formula, system, theory, remark, initial-state O 1s core-level shift (CLS) from the mean O binding energy in the defect-free film [eV], defect-induced initial-state shift in the O 1s binding energy of the same atom [eV]
amorphous indium-gallium oxide (2:1 In:Ga), "O atom (bonded to 1 In and 2 Ga; 3.87 Å from the defect) at interstitial H (charge +1; as a hydroxyl; nearest metals In at 2.4 Å, In at 2.4 Å, In at 3.0 Å, Ga at 3.1 Å and Ga at 3.1 Å)", r2SCAN, "not checked against measurements; a learned potential made the glass; without the cell's charged background, about 0.2 eV higher per unit of positive charge; with the core hole its sign may differ", 0.38, 0.30
amorphous 1:2:1 indium-gallium-zinc oxide, "O atom (bonded to 1 In and 2 Ga; 2.81 Å from the defect) at an O vacancy (charge 0; the missing O was bonded to 1 In, 1 Ga and 1 Zn; nearest metals In at 1.3 Å, Ga at 1.7 Å, Zn at 3.2 Å, In at 3.4 Å and Zn at 3.5 Å)", r2SCAN, not checked against measurements; a learned potential made the glass; includes a lasting rearrangement of the glass; with the core hole its sign may differ, 0.33, 0.02
amorphous gallium-zinc oxide (5:1 Ga:Zn), "O atom (bonded to 2 Ga and 1 Zn; 3.40 Å from the defect) at interstitial H (charge -1; as H on metal; nearest metals Ga at 1.5 Å, Zn at 2.2 Å, Ga at 2.7 Å, Ga at 3.0 Å and Ga at 3.3 Å)", r2SCAN, "not checked against measurements; a learned potential made the glass; usually not the lowest form at this charge; includes a lasting rearrangement of the glass; without the cell's charged background, about 0.2 eV higher per unit of positive charge; with the core hole its sign may differ", -0.42, -0.39
amorphous indium-gallium oxide (1:2 In:Ga), "O atom (bonded to 1 In and 2 Ga; 3.72 Å from the defect) at interstitial H (charge -1; as a hydroxyl; nearest metals Ga at 2.5 Å, In at 2.7 Å, Ga at 2.8 Å, Ga at 3.0 Å and In at 3.1 Å)", r2SCAN, "not checked against measurements; a learned potential made the glass; metals trap two of the electrons, and in HSE06 such forms are almost never as stable as charge +1; without the cell's charged background, about 0.2 eV higher per unit of positive charge; with the core hole its sign may differ", -0.08, -0.03
amorphous 3:2:1 indium-gallium-zinc oxide, "O atom (bonded to 2 In and 1 Zn; 3.57 Å from the defect) at an O vacancy holding one H (charge -1; as H on metal; the missing O was bonded to 1 In, 2 Ga and 1 Zn; nearest metals Ga at 1.8 Å, Ga at 2.2 Å, In at 2.5 Å, Ga at 3.0 Å and Zn at 3.2 Å)", r2SCAN, "not checked against measurements; a learned potential made the glass; it may ionize in a larger cell; metals trap two of the electrons, and in HSE06 such forms are almost never as stable as charge +1; includes a lasting rearrangement of the glass; without the cell's charged background, about 0.2 eV higher per unit of positive charge; with the core hole its sign may differ", -0.12, 0.09
amorphous Ga-Zn oxide (Ga:Zn = 2:1), "O atom (bonded to 1 Ga and 3 Zn; to 1 Ga and 2 Zn without the defect; 3.58 Å from the defect) at an O vacancy (charge +2; the missing O was bonded to 2 Ga and 1 Zn; nearest metals Ga at 2.3 Å, Zn at 2.3 Å, Ga at 2.4 Å, Ga at 3.1 Å and Ga at 3.4 Å)", r2SCAN, "not checked against measurements; a learned potential made the glass; without the cell's charged background, about 0.2 eV higher per unit of positive charge; with the core hole its sign may differ", 0.09, 0.15
amorphous indium-zinc oxide (5:1 In:Zn), "O atom (bonded to 3 In; 3.31 Å from the defect) at an O vacancy (charge 0; the missing O was bonded to 3 In; nearest metals In at 1.6 Å, In at 1.9 Å, In at 2.1 Å, In at 3.6 Å and In at 3.6 Å)", r2SCAN, not checked against measurements; a learned potential made the glass; with the core hole its sign may differ, -0.29, -0.17
amorphous 2:3:1 indium-gallium-zinc oxide, "O atom (bonded to 3 Ga; 3.84 Å from the defect) at interstitial H (charge -1; as a hydroxyl; nearest metals Ga at 2.3 Å, Ga at 2.3 Å, Ga at 2.7 Å, In at 2.8 Å and In at 2.9 Å)", r2SCAN, "not checked against measurements; a learned potential made the glass; metals trap two of the electrons, and in HSE06 such forms are almost never as stable as charge +1; without the cell's charged background, about 0.2 eV higher per unit of positive charge; with the core hole its sign may differ", 0.34, 0.19
amorphous 2:1:3 indium-gallium-zinc oxide, "O atom (bonded to 1 In and 3 Zn; 3.05 Å from the defect) at an O vacancy holding one H (charge -1; as H on metal; the missing O was bonded to 1 In and 3 Zn; nearest metals Zn at 2.0 Å, Zn at 2.2 Å, In at 2.2 Å, Zn at 2.4 Å and Zn at 3.2 Å)", r2SCAN, "not checked against measurements; a learned potential made the glass; it may ionize in a larger cell; metals trap two of the electrons, and in HSE06 such forms are almost never as stable as charge +1; without the cell's charged background, about 0.2 eV higher per unit of positive charge; with the core hole its sign may differ", -0.15, 0.15